First-principles data

LuCuAl (P-62m, hexagonal); r2SCAN; DOS(E_F) 0.54 per eV per atom
Sr3Ca2Rh2 (C2/m, monoclinic); r2SCAN; DOS(E_F) 0.50 per eV per atom
Mg5Pd4Ga (P4/mmm); r2SCAN; DOS(E_F) 0.31 per eV per atom
Hf4GeAs7 (Pm, monoclinic); r2SCAN; DOS(E_F) 0.17 per eV per atom
ZrTi2Ni2Pd2As4 (Pm); r2SCAN; DOS(E_F) 0.19 per eV per atom
VMoRh (P4/nmm, tetragonal); r2SCAN; DOS(E_F) 0.54 per eV per atom
Zr4Cr2Ge5 (Ibam, orthorhombic); r2SCAN; DOS(E_F) 0.49 per eV per atom
La6CoPd2 (P2_1/c, monoclinic); r2SCAN; DOS(E_F) 1.03 per eV per atom
BaAu4As3 (P4/mmm, tetragonal); r2SCAN; DOS(E_F) 0.27 per eV per atom
Ba2Pd3AuBi4 (P-4m2, tetragonal); r2SCAN+rVV10; DOS(E_F) 0.46 per eV per atom
CuMnTeSe (R3m, rhombohedral); r2SCAN+rVV10; DOS(E_F) 0.45 per eV per atom
LaPtAu (Pmma, orthorhombic); r2SCAN; DOS(E_F) 0.40 per eV per atom
AgMn2Te4 (Fd-3m); r2SCAN+rVV10; DOS(E_F) 0.43 per eV per atom
La4Mg7Ge6 (C2/m, monoclinic); r2SCAN; DOS(E_F) 0.29 per eV per atom
SrRh2Zn2 (I4/mmm, tetragonal); r2SCAN; DOS(E_F) 0.54 per eV per atom
Ca4Y3ScSe8 (R-3m, rhombohedral); r2SCAN; DOS(E_F) 0.43 per eV per atom
Sr4InSi3 (Pmm2, orthorhombic); r2SCAN; DOS(E_F) 0.22 per eV per atom
Ba3YTc2O9 (P6_3/mmc, hexagonal); r2SCAN; DOS(E_F) 0.39 per eV per atom
BaPt4In4 (P4_2/nmc, tetragonal); r2SCAN; DOS(E_F) 0.48 per eV per atom
NiRhP (P-62m, hexagonal); r2SCAN; DOS(E_F) 0.42 per eV per atom
Zr5TaRu6 (Immm, orthorhombic); r2SCAN; DOS(E_F) 0.40 per eV per atom
La4GeAsS2 (P2/m, monoclinic); r2SCAN+rVV10; DOS(E_F) 0.27 per eV per atom
Ta2Nb (P-3m1, trigonal); r2SCAN; DOS(E_F) 1.19 per eV per atom
Ba4AsI2Cl (P2/m); r2SCAN+rVV10; DOS(E_F) 0.46 per eV per atom
AuCd3 (P63cm); r2SCAN; DOS(E_F) 0.20 per eV per atom
IrPt3B2 (C2/m, monoclinic); r2SCAN; DOS(E_F) 0.32 per eV per atom
LaTaIr2Al (I-4m2, tetragonal); r2SCAN; DOS(E_F) 1.20 per eV per atom
Sc2Zr2N3 (C2/m, monoclinic); r2SCAN; DOS(E_F) 0.33 per eV per atom
SrCu3S3 (P6_3/m, hexagonal); r2SCAN; DOS(E_F) 0.34 per eV per atom
Zn2InAs2 (P-3m1, trigonal); r2SCAN; DOS(E_F) 0.23 per eV per atom
YSc2PtGa3Ge2 (Amm2); r2SCAN; DOS(E_F) 0.43 per eV per atom
Ba2AuZn5 (Cmcm, orthorhombic); r2SCAN; DOS(E_F) 0.53 per eV per atom